Calculated properties

We ran DFT-r2SCAN on D022 TiAl3 in I4/mmm and found that its lattice constant a is 3.826 Å and its lattice constant c is 8.552 Å. In the lab, it shows a = 3.849 Å (tetragonal).

We ran DFT-r2SCAN on tetragonal BBaIr₂P in I4mm, tetragonal and found that its lattice constant a is 3.940 Å and its lattice constant c is 12.06 Å.

When hexagonal LaP₂Pt₂Sr in P6₃/mmc, hexagonal is calculated with DFT-r2SCAN, the lattice constant a is 4.171 Å and the lattice constant c is 17.20 Å.

When a Pb_Ag center in chalcopyrite AgAlTe₂ (1 in 8) is calculated with DFT-r2SCAN, the lattice constant a is 6.496 Å, the lattice constant c is 12.02 Å, the mean distance from the doped site to its 4 nearest neighbours is 3.098 Å and the change in volume per atom is 3.144 %.

When a Mg_Ag center (site 4 of 5) in monoclinic Ag₅Al₄Cu in Pm, monoclinic (1 in 20) is calculated with DFT-r2SCAN, the lattice constant a is 2.871 Å, the lattice constant b is 4.523 Å, the lattice constant c is 12.34 Å, the mean distance from the doped site to its 12 nearest neighbours is 2.864 Å and the change in volume per atom is 0.385 %.

When a Ge_Sc center in rock-salt ScSe in Fm-3m, cubic (1 in 16) is calculated with DFT-r2SCAN, the lattice constant a is 5.483 Å, the mean distance from the doped site to its 6 nearest neighbours is 2.715 Å and the change in volume per atom is 0.708 %.

When YAg5Al7 in C2 is calculated with DFT-r2SCAN, the lattice constant a is 10.70 Å, the lattice constant b is 8.995 Å and the lattice constant c is 5.504 Å.

We ran DFT-r2SCAN on P substituting for Sb in YSbS3 in P21/m (1 in 6) and found that its lattice constant a is 7.514 Å, its lattice constant b is 3.985 Å, its lattice constant c is 7.691 Å, its mean distance from the doped site to its 3 nearest neighbours is 2.185 Å and its change in volume per atom is -1.586 %.

We ran DFT-r2SCAN on tetragonal AlAs₂In₂N in I-4m2, tetragonal and found that its lattice constant a is 3.961 Å, its lattice constant c is 16.65 Å, its density is 5.347 g/cm³, its mean distance to the nearest neighbour is 2.344 Å and its shortest distance between two atoms is 2.257 Å.

We ran DFT-r2SCAN on Ge substituting for As in InAl2P2As in P63mc (1 in 8) and found that its lattice constant a is 3.990 Å, its lattice constant c is 19.97 Å, its mean distance from the doped site to its 4 nearest neighbours is 2.530 Å and its change in volume per atom is -0.074 %.

When a Zr_Ta center in orthorhombic PdPt₂Ta in Pmmn, orthorhombic (1 in 8) is calculated with DFT-r2SCAN, the lattice constant a is 4.577 Å, the lattice constant b is 5.564 Å, the lattice constant c is 4.880 Å, the mean distance from the doped site to its 12 nearest neighbours is 2.827 Å and the change in volume per atom is 0.670 %.

We ran DFT-r2SCAN on orthorhombic Ag₃Cu₃Sn₂ in Pmm2, orthorhombic and found that its lattice constant a is 4.509 Å, its lattice constant b is 5.876 Å, its lattice constant c is 5.003 Å, its density is 9.418 g/cm³, its mean distance to the nearest neighbour is 2.757 Å and its mean distance from Cu to its 12 nearest neighbours is 2.850 Å.

We ran DFT-r2SCAN on spinel Co₂O₄Zn and found that its lattice constant a is 8.073 Å. When Co2O4Zn (Fd-3m) is measured, a = 8.047 Å (spinel).

When La2Au3Cu in Pmm2 is calculated with DFT-r2SCAN, the lattice constant a is 3.806 Å, the lattice constant b is 4.568 Å and the lattice constant c is 8.116 Å.

When ScPb2BiO6 in P21/c is calculated with DFT-PBEsol, the lattice constant a is 5.801 Å, the lattice constant b is 5.835 Å and the lattice constant c is 10.06 Å.

We ran DFT-r2SCAN on MgZrCu4 in F-43m and found that its lattice constant a is 7.005 Å.

When a Tl_In center in rhombohedral BiInO₃ in R3c, rhombohedral (1 in 8) is calculated with DFT-r2SCAN, the lattice constant a is 5.883 Å, the lattice constant c is 14.65 Å, the mean distance from the doped site to its 6 nearest neighbours is 2.274 Å and the change in volume per atom is 0.959 %.

When an Al_Zn center in tetragonal BaIn₃Zn in I4mm, tetragonal (1 in 5) is calculated with DFT-r2SCAN, the lattice constant a is 4.806 Å, the lattice constant c is 11.94 Å, the mean distance from the doped site to its 5 nearest neighbours is 2.840 Å and the change in volume per atom is 0.431 %.

When orthorhombic Mg₆S₅Te in C222, orthorhombic is calculated with DFT-HSE06, the lattice constant a is 5.815 Å, the lattice constant b is 17.26 Å, the lattice constant c is 5.804 Å, the density is 2.473 g/cm³, the mean distance to the nearest neighbour is 2.485 Å and the mean distance from Te to its 4 nearest neighbours is 2.715 Å.

We ran DFT-r2SCAN on Zr substituting for Ca in CaLa5 in P4/mmm (1 in 4) and found that its lattice constant a is 3.795 Å, its lattice constant c is 15.34 Å, its mean distance from the doped site to its 12 nearest neighbours is 3.608 Å and its change in volume per atom is -3.409 %.

We ran DFT-r2SCAN on a Si_Sn center in monoclinic Ag₂Sn in C2/m, monoclinic (1 in 12) and found that its lattice constant a is 9.729 Å, its lattice constant b is 4.224 Å, its lattice constant c is 5.982 Å, its mean distance from the doped site to its 12 nearest neighbours is 2.988 Å and its change in volume per atom is -1.209 %.

We ran DFT-r2SCAN on monoclinic Ca₂Pt₉Y in C2/m, monoclinic and found that its lattice constant a is 9.259 Å, its lattice constant b is 5.346 Å and its lattice constant c is 9.393 Å.

When cubic AlY₃ in Pm-3m, cubic is calculated with DFT-r2SCAN, the lattice constant a is 4.784 Å, the density is 4.453 g/cm³, the mean distance to the nearest neighbour is 3.383 Å and the shortest distance between two atoms is 3.383 Å.

We ran DFT-HSE06 on trigonal AlGa₃PSb₃ in P3m1, trigonal and found that its lattice constant a is 4.209 Å, its lattice constant c is 13.89 Å, its density is 4.926 g/cm³, its mean distance to the nearest neighbour is 2.544 Å and its shortest distance between two atoms is 2.391 Å.